| Compound | Space group | Method | Fermi-level density of states [per eV per atom] |
|---|---|---|---|
| MoPd5Ag2 | I4/mmm, no. 139 | r2SCAN meta-GGA | 0.60 |
| Ag7MgF12 | R-3 | r2SCAN meta-GGA | 0.29 |
| La4Au3Ga | Pmm2, no. 25 | r2SCAN meta-GGA | 0.85 |
| MgIn(BO3)2 | R-3 | r2SCAN meta-GGA | 0.31 |